First-principles data

crystal; symmetry; case; method; remark; result
Ga4Se3S; Cm; sheet, 1 layer; PBEsol+D3; doubtful; CBM depth below vacuum 3.88 eV
Ba2PdAu3Zn4; P-4m2; neutral Au vacancy (4-fold site), 30-atom cell, from the pure elements; HSE06 hybrid DFT; doubtful: it includes the strain energy of another functional's geometry; energy of formation 0.97 eV